Calculated properties

Compound	System	Theory	Remark	Result
gas-phase reaction Sn(nPr)Cl3 → SnCl3 + nPr	-	ωB97M-V//PBE0-D3(BJ)	-	BDE at 298 K 277.6 kJ mol⁻¹; free energy change ΔG for the reaction at 298 K, 1 bar 222 kJ mol⁻¹; free energy change ΔG for the reaction at 500 K, 1 bar 182 kJ mol⁻¹; free energy change ΔG for the reaction at 700 K, 1 bar 142 kJ mol⁻¹
gas-phase reaction Ni(PF3)4 → Ni(PF3)3 + PF3	-	PBE0-D3(BJ)	this method missed its lab check	BDE at 298 K 151.9 kJ mol⁻¹; ΔrS(298 K, 1 bar) 221 J/(mol K)
gas-phase reaction WH5 → WH4 + H	-	ωB97M(2)//PBE0-D3(BJ)	not checked against measurements	BDE at 298 K 235.0 kJ mol⁻¹
gas-phase reaction BCl2(OiPr) → BCl2 + OiPr	-	ωB97M(2)//PBE0-D3(BJ)	not checked against measurements	BDE at 298 K 580.8 kJ mol⁻¹
gas-phase reaction SbCl2(NHMe) → SbCl2 + NHMe	-	CCSD(T)//PBE0-D3(BJ)	not checked against measurements	BDE at 298 K 261.3 kJ mol⁻¹
the gas-phase reaction Ag(dmae) → Ag + dmae	dmae: 2-dimethylaminoethoxo	CCSD(T)//PBE0-D3(BJ)	not checked against measurements	BDE at 298 K 230.9 kJ mol⁻¹
the gas-phase reaction WOCl4(NHMe2) → WOCl4 + HNMe2	-	ωB97M(2)//PBE0-D3(BJ)	this method missed its lab check	BDE at 298 K 111.3 kJ mol⁻¹
gas-phase reaction Co(SiH3)(CO)4 → Co(CO)4 + SiH3	-	PBE0-D3(BJ)	not checked against measurements	BDE at 298 K 226.8 kJ mol⁻¹; ΔrS(298 K, 1 bar) 180 J/(mol K)
gas-phase reaction Mo(PF3)5 → Mo(PF3)4 + PF3	-	r2SCAN-D4//PBE0-D3(BJ)	this method missed its lab check	BDE at 298 K 166.8 kJ mol⁻¹
gas-phase reaction MnCp(CO)2(NMe3) → MnCp(CO)2 + NMe3	-	PBE0-D3(BJ)	this method missed its lab check; a ground state's spin is unsure	BDE at 298 K 95.7 kJ mol⁻¹; ΔrS(298 K, 1 bar) 210 J/(mol K)
gas-phase reaction MnI(CO)5 → MnI(CO)4 + CO	-	PBE0-D3(BJ)	this method missed its lab check	BDE at 298 K 133.7 kJ mol⁻¹; ΔrS(298 K, 1 bar) 169 J/(mol K)
the gas-phase reaction SbMe2(hmds) → SbMe2 + hmds	hmds: bis(trimethylsilyl)amido	PBE0-D3(BJ)	not checked against measurements	BDE at 298 K 277.5 kJ mol⁻¹; ΔrS(298 K, 1 bar) 219 J/(mol K)
gas-phase reaction BiMe2(nPr) → BiMe2 + nPr	-	r2SCAN-D4//PBE0-D3(BJ)	not checked against measurements	BDE at 298 K 181.0 kJ mol⁻¹
gas-phase reaction Y(OEt)3 → Y(OEt)2 + OEt	-	CCSD(T)//PBE0-D3(BJ)	not checked against measurements	BDE at 298 K 463.9 kJ mol⁻¹
the gas-phase reaction ZnEt2(NMe3) → ZnEt2 + NMe3	-	r2SCAN-D4//PBE0-D3(BJ)	not checked against measurements	BDE at 298 K 42.4 kJ mol⁻¹
the gas-phase reaction As(SiH3)3 → As(SiH3)2 + SiH3	-	ωB97M-V//PBE0-D3(BJ)	-	BDE at 298 K 283.0 kJ mol⁻¹; free energy change ΔG for the reaction at 298 K, 1 bar 232 kJ mol⁻¹; free energy change ΔG for the reaction at 500 K, 1 bar 197 kJ mol⁻¹; free energy change ΔG for the reaction at 700 K, 1 bar 163 kJ mol⁻¹